With r²SCAN+rVV10, we obtain for the reaction Bi(CH3)3(g) → Bi(CH3)2* + CH3* (dissociative adsorption; Bi(CH3)2 goes to the P atom and CH3 to the In atom) at two bonded surface atoms (bare In and bare P) on bare InP(110) (1.47 nm² surface cell) a TS bond length of the new Bi-P bond of 3.10 angstrom, a TS bond length of the new C-In bond of 2.29 angstrom and a saddle-point distance R(Bi···C) of the bond broken in the reaction of 3.00 angstrom.